Q: What does r2SCAN give for Al3Pt4Sc(11-20) (R-3m, No. 166) (t_film = 6.4 Å)?
A: The WF is 4.51 eV.

Task: estimate the r2SCAN result for ZnNiHfMg(110) (F-43m, No. 216) (t_film = 8.9 Å).
Answer: WF 4.08 eV

Q: What does TM give for NiCoMo(11-20) (P3m1, No. 156) (t_film = 6.5 Å) (remark: doubtful)?
A: The WF is 4.26 eV.

Task: estimate the HSE06 result for La2PTe(11-20) (R3m, No. 160) (t_film = 8.5 Å).
Answer: WF 2.74 eV

Q: What does HSEsol give for Ta2TiGe2(100) (P4/mbm, No. 127) (t_film = 13.4 Å)?
A: The WF is 4.34 eV.

Q: What does r2SCAN give for Zn3Ca2Sr(110) (P4/mmm, No. 123) (t_film = 10.4 Å)?
A: The WF is 2.99 eV.

Task: estimate the PBEsol result for PdV2(100) (P4/nmm, No. 129) (t_film = 5.9 Å).
Answer: WF 4.00 eV

Q: What does HSE06 give for a (001) film of AuPtTi (≈8-Å-thick layer with the outermost Au substituted by Ag, indices in the ordered crystal's lattice basis)?
A: The WF is 4.49 eV.

Task: estimate the PBEsol result for the (11-20) surface of MoPd3 (R-3m) (6.9 Å film).
Answer: WF 4.56 eV

Task: estimate the r2SCAN+rVV10 result for Mo6V(10-11) (R-3m, No. 166) (t_film = 3.7 Å).
Answer: WF 4.09 eV

Task: estimate the HSE06 result for the (101) surface of CuInSn (P42/mmc) (3.6 Å film).
Answer: WF 4.16 eV

Task: estimate the HSE06 result for Co2Rh7(0001) (P-31m, No. 162) (t_film = 12.8 Å) (remark: not the ground state).
Answer: WF 4.93 eV

Q: What does HSE06 give for AgPdYMg(110) (F-43m, No. 216) (t_film = 7.2 Å)?
A: The WF is 3.41 eV.

Q: What does HSE06 give for a (100) film of Tc2P3 (~10 Å thick, outermost P replaced by Sb)?
A: The WF is 4.67 eV.

Q: What does PBEsol give for LaSb2(010) (P21/c, No. 14) (t_film = 3.6 Å)?
A: The WF is 3.49 eV.

Q: What does optB88-vdW give for NiNbZrSi2(001) (C2/m, No. 12) (t_film = 8.2 Å)?
A: The WF is 3.30 eV.

Q: What does r2SCAN+SOC give for the (10-10) surface of Nb2RhAl3 (P63/mmc) (13.5 Å film)?
A: The WF is 3.92 eV.

Q: What does r2SCAN+rVV10 give for Cu8CaAs4(101) (I4/m, No. 87) (t_film = 3.6 Å)?
A: The WF is 4.66 eV.

Q: What does WC give for IrW(110) (P4/mmm, No. 123) (t_film = 11.7 Å)?
A: The WF is 4.84 eV.

Task: estimate the EV93 result for InMgSrBa(110) (F-43m, No. 216) (t_film = 5.8 Å).
Answer: WF 2.29 eV

Q: What does r2SCAN-L give for a sheet of GeSbTe3 (R3m, No. 160) (thickness of 3 layers) (remark: doubtful)?
A: The WF is 4.88 eV.

Task: estimate the r2SCAN+rVV10 result for Al5CuPtCo(110) (P4mm, No. 99) (t_film = 6.0 Å) (remark: doubtful).
Answer: WF 4.70 eV

Task: estimate the HSEsol result for Zr4N3(100) (I4/mmm, No. 139) (t_film = 11.4 Å).
Answer: WF 2.67 eV

Task: estimate the rVV10 result for a sheet of Ta2BSe2 (R-3m, No. 166) (thickness of 3 layers).
Answer: WF 5.31 eV